Computed values

ZrWO4 (I41/amd), (110) surface, 3.5 Å film by r²SCAN+rVV10 → density of states N(E) averaged over approximately E_F ± 0.2 eV 0.630 states/eV per atom
Co₂Ni (I4₁/amd), (0 0 1) face, 20.7 Å thick film by DFT-r2SCAN (remark: doubtful: it includes the strain energy of another functional's geometry) → surface energy 2.4 J m-2
NiRhY₃ (P2₁/m), (0 1 0) face, 5.9 Å thick film by HISS (remark: doubtful: it includes the strain energy of another functional's geometry) → surface energy 1.1 J m-2
cristobalite-like GeSe2 (I-42d), Re substituting for Ge, 1 in 10 by DFT-PBEsol → total spin moment m_s of the cell 1 Bohr magnetons, maximum spin magnetic moment on a single atom 0.471 Bohr magnetons